{"formula": "Hf-Zr compound HfZr2", "sg": "#12", "case": "(10-1) face", "xc": "r2SCAN", "specific surface energy [J/m2]": 1.9}
{"formula": "(001)-oriented bismuth oxytelluride surface", "sg": "#139", "xc": "r²SCAN+rVV10", "specific surface energy [J/m2]": 0.7}
{"formula": "(11-20)-oriented BCsN2Rb2 surface", "sg": "#194", "xc": "r²SCAN+rVV10", "specific surface energy [J/m2]": 0.4}
{"formula": "calcium lanthanum platinum germanide CaLa2PtGe2", "sg": "#63", "case": "(010) face", "xc": "r2SCAN", "specific surface energy [J/m2]": 0.6}
{"formula": "(210)-oriented B2 RuZr surface", "sg": "#221", "xc": "r²SCAN+rVV10", "specific surface energy [J/m2]": 2.9}
{"formula": "aluminum iridium oxide Al3IrO6", "sg": "#146", "case": "(2-1-13) face", "xc": "r2SCAN", "remark": "may be polar", "specific surface energy [J/m2]": 2.1}
{"formula": "lanthanum iridium boride LaIr3B2", "sg": "#191", "case": "(10-11) face", "xc": "r2SCAN", "specific surface energy [J/m2]": 1.5}
{"formula": "Ba-Au-Bi compound BaAuBi", "sg": "#216", "case": "(100) face", "xc": "r2SCAN", "specific surface energy [J/m2]": 0.4}
{"formula": "cesium palladium telluride CsPd3Te2", "sg": "#164", "case": "(01-12) face", "xc": "r²SCAN+rVV10", "specific surface energy [J/m2]": 0.6}
{"formula": "zirconium tantalum silicide ZrTa4Si4", "sg": "#4", "case": "(110) face", "xc": "r²SCAN+rVV10", "specific surface energy [J/m2]": 2.4}
{"formula": "LiGaSi2N4", "sg": "I-4", "case": "(101) surface", "xc": "r2SCAN", "remark": "may be polar", "specific surface energy [J/m2]": 2.5}
{"formula": "barium tantalum nitride BaTaN2", "sg": "#129", "case": "(001) face", "xc": "PBE", "specific surface energy [J/m2]": 0.2}
{"formula": "(20-1)-oriented CsHSeSi surface", "sg": "#12", "xc": "r²SCAN+rVV10", "specific surface energy [J/m2]": 0.3}
{"formula": "K-Au-Sn compound KAu4Sn2", "sg": "#140", "case": "(100) face", "xc": "PBE", "specific surface energy [J/m2]": 0.3}
{"formula": "barium platinum silicide BaPtSi3", "sg": "#107", "case": "(100) face", "xc": "r2SCAN", "specific surface energy [J/m2]": 0.8}
{"formula": "(211)-oriented CsCl-type osmium monosilicide surface", "xc": "r2SCAN", "specific surface energy [J/m2]": 2.2}